Compound  Symmetry  Functional  Modulus of rigidity (G) [GPa]  Young's modulus (Y) [GPa]
ilmenite KSbO3  -  r2SCAN+rVV10  38  99
Ag3IO6  C2/m  r2SCAN  20  56
ordered MgTe0.75S0.25  Pmm2  r2SCAN+rVV10  15  40
GaRhNbLi  F-43m  r2SCAN  82  211